Simulation summary

We ran DFT-PBEsol on a (001)-oriented slab of iron(II) fluoride (~10 Å thick, outermost F replaced by H) and found that its WF is 4.41 eV.

We ran r²SCAN+SOC on neutral He at an interstitial site in Sc₃Ir₂Cu in Cmmm (24-atom supercell) and found that its density of electronic states g(E) within roughly 0.4 eV on either side of the Fermi level is 0.439 states/eV per atom.

When Pb2TaRuO6 in R-3 is calculated with DFT-PBEsol, the elastic stiffness constant C13 is 162.1 GPa, the elastic stiffness constant C33 is 243.1 GPa, the elastic stiffness constant C44 is 69.16 GPa, the maximum atom-resolved spin moment is 0.637 Bohr magnetons, the Poisson's ratio νH in the Hill approximation is 0.387 and the vL (polycrystal) is 5.007 km/s.

When Zn substituting for Ga (site 1 of 3) in Sr2Pd3AuGa4 in P-4m2 (1 in 16) is calculated with DFT-HSE06, the density of electronic states g(E) within roughly 0.4 eV on either side of the Fermi level is 0.414 states/eV per atom.

When the (100) surface plane of Cs₂TiClBr₅ in I4mm (14.9 Å thin film) is calculated with DFT (LDA), the ionization potential (IP) is 6.60 eV.

We ran MACE-MPA-0 (machine-learned potential) on Mo-site Fe (site 2 of 2) in molybdenum mononitride in P6₃/mmc (1 of 16 replaced) and found that its substitution energy E_sub is 0.73 eV.

We ran DFT-PBEsol on InAl2As3 in Pmn21 and found that its me* is 0.07 m_e.

When a neutral Al-on-Pt antisite in CaPtPdAl2 in P4/nmm (40-atom cell) is calculated with DFT (LDA), the density of electronic states g(E) within roughly 0.4 eV on either side of the Fermi level is 0.479 states/eV per atom.